DFT results

DFT-PBEsol run on La₂HfZrPt₂ (C2/c), neutral Ne at an interstitial site, simulation box of 24 atoms finished: density of states within about 0.4 eV of the Fermi level = 0.856 states/eV per atom
DFT-HSE06 run on MgPo (F-43m) finished: volume = 36.8 Å³/atom
DFT-r2SCAN run on Ta₂Al (I4₁/amd), neutral vacancy on the Ta sublattice (next to 4 Al and 8 Ta), simulation box of 24 atoms finished: mean outward shift of the defect site's first shell of neighbours = -0.022 Å, largest shift of a host atom = 0.122 Å
DFT-PBEsol run on MgLa₃Pt₂AuIn₂(010) surface (Amm2), 13.2-Å-thick slab finished: density of states within about 0.2 eV of the Fermi level = 0.740 states/eV per atom
DFT-r2SCAN run on Rb₂TiF₅ (P4/mmm), Cl atom occupying a F lattice site (2-fold site), 1 of 20 replaced finished: lattice constant a = 6.323 Å, lattice constant c = 4.160 Å, mean distance from the doped site to its 2 nearest neighbours = 2.369 Å, change in volume per atom = 7.040 %
DFT (LDA) run on Cd₂GeSiP₄ (I-4), Sn atom occupying a P lattice site, 1 of 20 replaced (remark: doubtful: it includes the strain energy of another functional's geometry) finished: substitution energy = 1.70 eV
DFT-HSE06 run on ordered In₀.₈₇₅Ga₀.₁₂₅As (Cm), Cd atom occupying an In lattice site (site 4 of 5), 14.3% Cd doping finished: calculated widest gap near the Fermi level = 0.263 eV, calculated gap between filled and empty levels = 0.000 eV
DFT-HSE06 run on TiVO₄(010) surface (P2₁/m), 5.5-Å-thick slab (remark: doubtful) finished: ionization energy = 6.42 eV
DFT-r2SCAN run on Ta₄V₃Rh (P4/mmm), Ti atom occupying a vanadium lattice site (site 3 of 3), 1 of 12 replaced finished: lattice constant a = 4.448 Å, lattice constant c = 6.344 Å, mean distance from the doped site to its 8 nearest neighbours = 2.760 Å, change in volume per atom = 0.636 %
optPBE-vdW run on TaV₄Pd (Cmmm) finished: volume = 14.6 Å³/atom
r2SCAN+D3(BJ) run on LaHBr₂ (P6₃/mmc), neutral vacancy on the H sublattice, simulation box of 32 atoms finished: net spin moment of the cell = 1 μB, largest spin moment on one atom = 0.130 μB
r2SCAN0 run on La₂S₂Po (P-3m1) finished: calculated widest gap near the Fermi level = 3.223 eV, calculated gap between filled and empty levels = 3.223 eV
MACE-MPA-0 (machine-learned potential) run on VRu₃Si₂ (P4/mmm) finished: elastic constant C44 = 120.6 GPa, Poisson's ratio (Hill average) = 0.326, longitudinal speed of sound in a polycrystal = 6.955 km/s, transverse speed of sound in a polycrystal = 3.537 km/s, elastic Debye temperature = 503.1 K
DFT-HSE06 run on Ca₂Pt₃Sn (R-3m), Fe atom occupying a Pt lattice site, 1 of 12 replaced (remark: doubtful: it includes the strain energy of another functional's geometry) finished: substitution energy = 1.62 eV
DFT-PBEsol run on TaGa₂Al(100) surface (I4/mmm), 15.2-Å-thick slab finished: surface energy = 1.77 J/m2
r2SCAN+SOC run on BaMgZn₂Ga₂ (P-3m1) finished: energy of formation = -0.34 eV/atom
DFT-r2SCAN run on Ti₅CN₄(110) surface (I4/mmm), 6.3-Å-thick slab finished: surface energy = 1.52 J/m2
DFT (LDA) run on Mg₈Ag₆Sn(0001) surface (R-3), 11.2-Å-thick slab (remark: doubtful) finished: density of states within about 0.2 eV of the Fermi level = 0.337 states/eV per atom
TM run on Cd₂HgTe₃ (Cc), Pb atom occupying a Hg lattice site, 1 of 6 replaced (remark: doubtful: it includes the strain energy of another functional's geometry) finished: substitution energy = 0.23 eV
DFT-r2SCAN run on FrAsTeO₆ (P312) finished: lattice constant a = 5.030 Å, lattice constant c = 7.060 Å
DFT-r2SCAN run on ScTi₂Al₄ (I4/mmm) finished: density of states within about 0.4 eV of the Fermi level = 0.825 states/eV per atom
sX-LDA run on LaHfAs₂(11-20) surface (R-3m), 10.0-Å-thick slab finished: work function = 3.58 eV
DFT-HSE06 run on BaPt₃Cu₂ (P6/mmm), Rb atom occupying a Ba lattice site, 1 of 6 replaced (remark: doubtful) finished: substitution energy = 2.88 eV
SG4 run on Nb₂W₂Mo₃C₇ (P3m1) finished: density of states within about 0.4 eV of the Fermi level = 0.374 states/eV per atom